r2SCAN run on Ni3Si (space group Pm-3m), Hf migration by the vacancy mechanism, starting from Hf on Ni's site and a vacancy of Ni, whose lowest pair has Hf moved to Si's site finished: Bader charge on Hf at the saddle point = 1.55 e, local magnetic moment on Hf in the transition state = 0 μ_B, transition-state relaxation volume = 10.9 Å³, shortest Hf-Ni interatomic distance at the saddle point = 2.49 angstrom, shortest Hf-Si interatomic distance at the saddle point = 2.63 angstrom
r2SCAN run on monoclinic hafnium(IV) oxide (space group P2_1/c), defect pair of a C substitutional on O and a W substitutional on Hf, charge 0, on the O site with 3 Hf at 2.04 to 2.14 Å, atom: Hf with 6 O at 2.04 to 2.24 Å and 1 C at 2.20 Å, 2.2 Å from the defect finished: QTAIM atomic charge of Hf in the ground state = 2.56 e, Hf Bader charge variation ΔQ with respect to the perfect lattice = -0.09 e
r2SCAN run on Hf substituted at the Ta position in non-crystalline Ta50C25N25, mean over sites (remark: a learned potential made the glass) finished: net atomic charge of Hf from Bader analysis = 1.77 e, volume enclosed by the zero-flux surfaces around Hf = 12.2 Å³, local magnetic moment of Hf = 0 μ_B, dNN of Hf = 2.14 angstrom
r2SCAN on r2SCAN+rVV10 geometries run on clean Cu(100) surface, Hf atom (bonded to 3 N and 5 C) of intact adsorbed HfCp(NMe2)3, coverage 0.99 per nm² finished: atoms-in-molecules (AIM) charge on Hf in the ground state = 2.23 e, Bader charge of Hf with the core hole (hole charge included) = 1.97 e, adsorbate Bader electron gain in the core-hole state (overstates charge transfer) = 0.97
r2SCAN run on Mo(110)/monoclinic HfO2(010)/Mo(110) with an excess of 5.6 O atoms nm⁻², Hf atom (bonded to 5 O at 1.99 to 2.41 Å and 1 Mo at 3.44 Å; 2.0 Å from the defect's centre; 2.6 Å into the monoclinic HfO2(010) from the electrode's outer plane) at an O vacancy (1.7 Å into the monoclinic HfO2(010) from the electrode's outer plane) in a stack (remark: one small model of the interface) finished: hafnium net charge from Bader partitioning of the ground-state density = 2.35 e, electron gain Δn at the core-hole site (bands within ~1 eV of EF) = 0.58
r2SCAN on r2SCAN+rVV10 geometries run on O(2×2)/Ru(0001) surface with hcp-site O at 1/4 ML coverage, Hf atom (bonded to 4 N, and to O of the surface) of intact adsorbed Hf(NEtMe)4, coverage 0.57 per nm² finished: atoms-in-molecules (AIM) charge on Hf in the ground state = 2.39 e, Bader charge of Hf with the core hole (hole charge included) = 2.35 e, adsorbate Bader electron gain in the core-hole state (overstates charge transfer) = 0.73
r2SCAN run on β-trisilicon tetranitride, defect pair of a C substitutional on Si and a Hf substitutional on Si, charge -2, atom: Hf with 5 N at 2.02 to 2.29 Å, part of the defect finished: QTAIM atomic charge of Hf in the ground state = 2.41 e
r2SCAN run on hafnium zirconate (space group Pc), defect pair of a La substitutional on Hf and the H interstitial, polar orthorhombic phase, Hf and Zr in alternate (001) planes, charge 0 finished: Bader charge of one Hf atom 4.1 Å from the defect center = 2.65 e, Bader charge of one O atom 4.7 Å from the defect center = -1.34 e, Bader charge of one O atom 4.9 Å from the defect center = -1.33 e
r2SCAN run on TiN(001)/a-HfO2/a-SiO2/TiN(001) with 1.7 nm⁻² of excess O, Hf atom (bonded to 7 O at 1.91 to 2.56 Å; 5.1 Å from the defect's centre; 5.1 Å into the amorphous HfO2 from the electrode's outer plane) at a Ti vacancy (in the electrode's outer plane against the amorphous HfO2) in a stack (remark: one small model of the interface; the stack has a lower, rebuilt form) finished: hafnium net charge from Bader partitioning of the ground-state density = 2.68 e
r2SCAN run on Ti2AlC (space group P6_3/mmc), Hf substitutional on Al finished: q_Bader(Hf) = -0.01 e, magnetic moment on the Hf atom = 0.29 μ_B, trace of the relaxation volume tensor = 3.7 Å³, d_min(Hf-Ti) = 2.92 angstrom, d_min(Hf-Al) = 3.06 angstrom
r2SCAN run on Hf substituted at the Pd position in non-crystalline Pd80Si20, mean over sites (remark: a learned potential made the glass) finished: net atomic charge of Hf from Bader analysis = 1.85 e, volume enclosed by the zero-flux surfaces around Hf = 12.3 Å³, local magnetic moment of Hf = 0 μ_B, dNN of Hf = 2.64 angstrom
r2SCAN run on Hf atom inserted into amorphous Ru80P20, relaxed from the largest voids, mean over sites (remark: a learned potential made the glass) finished: q_Bader(Hf) at the lowest-barrier saddle point = 1.70 e, Hf Bader volume in the transition state for the lowest-barrier migration hop = 12.5 Å³, m_Hf at the transition state (TS) of the lowest-barrier hop = 0 μ_B, distance from Hf to its nearest atom at the easiest hop's saddle = 2.56 angstrom